Computed values

At the DFT-HSE06 level, Mn on Al's site in α-Al2O3 in R-3c (charge -1, spin 5/2, about C3 symmetry, nucleus: O with 3 Al at 1.80 to 1.92 Å and 1 Mn at 1.99 Å, 1.99 Å from the atom with the most spin, mean of 3 alike) shows a ¹⁷O A-tensor eigenvalue of smallest magnitude of -5.19 MHz, an intermediate-magnitude principal value of the ¹⁷O hyperfine tensor of -5.42 MHz, a principal component of A(¹⁷O) with the largest absolute value of -8.98 MHz and a core contribution to the ¹⁷O Fermi contact term of 1.15 MHz.
At the DFT-HSE06 level, Se on Si's site next to interstitial O in diamond cubic Si in Fd-3m (charge +1, spin 1/2, about Cs symmetry, nucleus: Si with 3 Si at 2.34 Å and 1 Se at 2.43 Å, 4.22 Å from the atom with the most spin) (remark: probably depends on the cell's size) shows a spin density integrated over the atom's Voronoi cell of 0.067 electrons, a s-projected spin magnetization within the atom's PAW sphere of 0.001 electrons, a net p-electron spin within the atom's projector augmented-wave sphere of 0.021 electrons and a d contribution to the site's PAW-sphere spin magnetisation of 0.001 electrons.
According to RPBE on rescaled r²SCAN geometries, one fluorine atom captured by a single vacancy in Os in P63/mmc (equilibrated vacancies, P_HF = P_H2 = 1 bar, provided no compound phase forms) (remark: not checked against measurements) has a common logarithm of the equilibrium F-to-host atom ratio in solid solution at 100 °C of -84.4, a common logarithm of the equilibrium F-to-host atom ratio in solid solution at 400 °C of -48.7 and a common logarithm of the equilibrium F-to-host atom ratio in solid solution at 800 °C of -32.0.
According to RPBE//r²SCAN+rVV10, the reaction GeCl2(g) + Cl* → GeCl3* (insertion in a surface bond) at a surface Ge atom on Cl-covered Ge(110) (1.36 nm² slab cell) (remark: not checked against measurements; includes the strain of a crowded layer) has an activation energy from the adsorbed state of 1.70 eV, an apparent barrier referenced to separated reactants of 1.84 eV, a backward reaction barrier of -0.13 eV and an overall activation energy, largest rise from any state to a later one of 1.98 eV.
At the LAK on r²SCAN geometries level, an O atom (neighbours Ga at 1.89 Å (which has 5 O), Zn at 2.07 Å (4 O), In at 2.13 Å (5 O); 2.5 Å from the defect) at interstitial H (charge -1; as H on metal; nearest metals In at 1.8 Å, Ga at 1.9 Å, Zn at 2.5 Å, Zn at 3.2 Å and In at 3.3 Å) in amorphous In-Ga-Zn-O (In:Ga:Zn = 2:1:3) (remark: such values missed their lab check; a learned potential made the glass; usually not the lowest form at this charge; includes a lasting rearrangement of the glass) shows a C_Q(¹⁷O) of 4.84 MHz and an EFG asymmetry parameter η of 0.64.
At the ωB97M-V//ωB97X-D3(BJ) level, the gas-phase dissociative ionization e⁻ + AlCl2(SMe) → AlCl2 + SMe⁺ (rearranged) + 2 e⁻ (remark: not checked against measurements) shows a minimum energy thermochemically required for the reaction at 0 K of 11.69 eV.
At the r²SCAN+rVV10 level, the band of the antisymmetric Hf-O stretch of O bonded to four Hf (one mode per cell) at the reacting site after the step HfCl3* → HfCl2* + Cl* (earlier: HfCl4 dissociates at its bond to Cl) on bare (-111) surface of monoclinic HfO2 (lateral cell size 1.3 nm²) (remark: not checked against measurements; the product may have lower forms; less sure, as it couples to atoms that were held) shows an infrared intensity I⊥ (per cell, field perpendicular to the surface plane) of 21 km/mol.
According to ωB97X-D3(BJ), gaseous RhClI2 (remark: a ground state's spin is unsure) has a total dipole moment of 2.08 D.
At the PBEsol ΔSCF on r²SCAN+rVV10 geometries level, an N atom (bonded to 2 C and Si) of intact adsorbed SiMe2(NMe2)2 on bare InP(110) (coverage 0.68 per nm²) (remark: not checked against measurements) shows a N 1s core-electron binding energy shift (ΔCEBE) from N with 2 C and one Si as bonded neighbors in an isolated Me2Si(NMe2)2 molecule of 0.01 eV.
According to RPBE//r²SCAN+rVV10, the reaction Zr(OCH3)2* + F* + Si(CH3)3(OCH3)(g) → Zr(OCH3)3* + SiF(CH3)3(g) at a top Zr atom (originally bonded to 6 F; already out on the surface, 6.4 Å from its lattice site) on fluorinated (-111)-oriented slab of monoclinic ZrO2 with 18.0 × 10¹⁴ fluorine atoms per cm² (with surface reconstruction, 1.33 nm² surface cell) (remark: not checked against measurements; includes a rearrangement of the surface; the surface has many rebuilt forms, and lower ones may exist; the surface is metastable, as it has a lower form) has a ligand uptake energy (negative = exothermic) of -0.11 eV.
According to DFT-r2SCAN, a Zn atom (neighbours O at 1.93, 1.94 and 1.97 Å; H at 1.63 Å; nearest metal Zn at 3.06 Å; 1.63 Å from the defect) at interstitial H (charge -1; as H on metal; nearest metals Zn at 1.6 Å, In at 1.9 Å, Ga at 3.4 Å, Zn at 3.5 Å and Zn at 3.5 Å) in amorphous In-Ga-Zn-O (In:Ga:Zn = 2:1:2) (remark: such values missed their lab check; a learned potential made the glass; usually not the lowest form at this charge) has a ⁶⁷Zn NQCC (C_Q) of 5.1 MHz and an EFG asymmetry parameter η of 0.74.
According to harmonic transition-state theory on rev-vdW-DF2, the formation of OH* and H* from H2O* on the Mo(110) slab with EtCp preadsorbed at a surface density of 2.3 nm⁻² (simulation cell of 1.75 nm² in the surface plane) (remark: this method missed its lab check on clean surfaces' barriers) has a log10 of the forward rate coefficient in s⁻¹ at 200 °C of 12.2, a log10 of the forward rate coefficient in s⁻¹ at 300 °C of 12.3, a log10 of the forward rate coefficient in s⁻¹ at 400 °C of 12.4 and a log10 kb (s⁻¹ per site, unit coverages) at 300 °C of -1.7.
According to HSE06 on r²SCAN+rVV10 geometries, In/Lu co-substituted AlN in the layered hexagonal phase, kept flat, with cation-site fractions of 4.17% and 4.17%, respectively (σ = 0, single SQS configuration, Al44In2Lu2N48) (remark: this method missed its lab check) has a computed Eg (counting any defect levels) of 4.11 eV.
According to harmonic transition-state theory on RPBE//rev-vdW-DF2, CCC* → C2* + C* on O-precovered Ru(10-15) (14.8 O/nm²) (simulation cell of 1.35 nm² in the surface plane) (remark: the surface itself rearranges; the layer rearranges into a higher form than its reference, and a lower one may exist; the search may have missed a lower arrangement of the layer; only an estimate, as no saddle converged) has a log10 of the forward rate coefficient in s⁻¹ at 200 °C of 7.2, a log10 of the forward rate coefficient in s⁻¹ at 300 °C of 8.3, a log10 of the forward rate coefficient in s⁻¹ at 400 °C of 9.0 and a log10 kb (s⁻¹ per site, unit coverages) at 300 °C of 9.4.
According to DD-PBE0 on HSE06 geometries, Ga_Al-V_N in AlN (charge -2, spin 1/2, about Cs symmetry, nucleus: N with 4 Al at 1.88 to 2.01 Å, 2.01 Å from the atom with the most spin, mean of 2 alike) has a ¹⁴N isotropic hyperfine coupling constant of 17.4 MHz, an axial part b of the ¹⁴N hyperfine interaction (A∥ = a_iso + 2b) of 1.35 MHz, a ¹⁴N quadrupole coupling constant e²qQ/h of 0.48 MHz and a spin density integrated over the atom's Voronoi cell of 0.033 electrons.
At the r²SCAN+rVV10 level, wurtzite Al0.67Sc0.33N with Mg on 2.08% of the cation sites and Si on 2.08% of the cation sites (stress-free, one quasi-random Al30Sc16SiMgN48 cell) (remark: not checked against measurements) shows an a-axis lattice parameter of 3.262 angstrom and a c lattice parameter of 5.001 angstrom.
According to r²SCAN+rVV10, initially unpassivated NbN(100) with hydrogen adsorbed to an areal density of 10.3 atoms/nm² (lateral cell area of 0.78 nm²) (remark: a rebuilt layer, which a real surface needn't reach; from a provisional projection) has an avg. ICOHP(N–Nb) before modification (intact back bonds, lifted surface N bound to 3 added H) of -3.48 eV and a post-modification average ICOHP of the intact back-bonds to Nb from a raised surface N coordinated to 3 added H of -3.15 eV.
At the LAK on r²SCAN geometries level, an O atom (bonded to 2 In and 1 Ga; 3.47 Å from the defect) at interstitial H (charge -1; as H on metal; nearest metals In at 1.8 Å, Zn at 2.7 Å, In at 2.9 Å, In at 3.3 Å and Ga at 3.3 Å) in amorphous In-Ga-Zn-O (In:Ga:Zn = 10:1:1) (remark: such values missed their lab check; a learned potential made the glass; the structure isn't a minimum in HSE06; usually not the lowest form at this charge) shows a C_Q(¹⁷O) of -4.68 MHz.
According to DFT-r2SCAN, Ge migration by the interstitial mechanism in Ti5Si3 in P63/mcm has a local magnetic moment on Ge in the most stable configuration of 0 μB, a relaxation volume Ω_rel of the lowest-energy state of 14.6 Å^3, a shortest Ge-Ti distance in the lowest-energy state of 2.61 angstrom and a shortest Ge-Si distance in the lowest-energy state of 3.01 angstrom.
At the r²SCAN ΔSCF on r²SCAN+rVV10 geometries level, a C atom (bonded to H, 2 C and Pt) of intact adsorbed Pt(MeCp)Me3 on clean Co(0001) (adsorption density 1.19 nm⁻²) (remark: not checked against measurements; at best metastable, as a reacted form is lower) shows a core-level C 1s binding-energy shift (relative to C bonded to H, 2 C and Pt in gaseous Pt(MeCp)Me3, 1.43, 1.43 and 2.33 Å from its heavy neighbours, after adding the adsorbate-free surface's work function) of -0.11 eV, an initial-state part of the C 1s shift (relative to C bonded to H, 2 C and Pt in gaseous Pt(MeCp)Me3, 1.43, 1.43 and 2.33 Å from its heavy neighbours, after adding the adsorbate-free surface's work function) of 1.85 eV and a final-state (screening) part of the C 1s shift (relative to C bonded to H, 2 C and Pt in gaseous Pt(MeCp)Me3, 1.43, 1.43 and 2.33 Å from its heavy neighbours, after adding the adsorbate-free surface's work function) of -1.96 eV.
According to r²SCAN (VASP), Te on Si's site at the triple Shockley stacking fault (5,3) on (0001) in SiC in P63mc (4H polytype, Zhdanov numbers counted towards the Si face, charge 0) (remark: not checked against measurements) has a segregation energy E_seg from a cubic site in the bulk to the site nearest the stacking-fault plane (negative values indicate attraction) of -0.297 eV and a minimum segregation energy over sites near the fault (with respect to the cubic site in the bulk, negative for attraction) of -0.384 eV.
According to r²SCAN + T-matrix and Boltzmann transport, interstitial Cr in BN in F-43m (neutral, 1e20 defects/cm³) (remark: this method missed its lab check; may not be converged in the phonon mesh; rough, as an atom is too loosely held to be harmonic) has a lattice thermal conductivity at room temperature with a boundary scattering length of 20 nm of 45.9 W/m·K, a lattice thermal conductivity at room temperature with a boundary scattering length of 100 nm of 87.9 W/m·K and a lattice thermal conductivity at room temperature with a boundary scattering length of 1000 nm of 121 W/m·K.
At the DD-PBE0 on HSE06 geometries level, B_Si-F_i in zinc blende Si0.5Ge0.5 (ordered alloy, q = -1, S = 1/2, approximately C_3v symmetry) (remark: this charge is never the stable one; probably depends on the cell's size) shows a N↑ − N↓ summed over all B atoms of 0.01 electrons, a N↑ − N↓ summed over all F atoms of 0.03 electrons, a N↑ − N↓ summed over all Ge atoms of 0.56 electrons and a N↑ − N↓ summed over all Si atoms of 0.41 electrons.
According to HSE06 on r²SCAN geometries, BAs (F-43m) with Se on 6.25% of the As sites (2.3×10²¹ cm⁻³) (periodic array of neutral dopants, at the undoped r2SCAN lattice, no spin-orbit coupling) (remark: not checked against measurements) has a VBM shift upon doping, with host-core alignment of -0.143 eV, a spectral weight retained by the valence band edge of 99 %, a selenium character of the valence band edge of 2.8 %, a CBM shift upon doping, with host-core alignment of -0.200 eV, a Bloch character retained by the conduction band edge of 97 % and a Se-projected weight of the conduction-band edge of 7.0 %.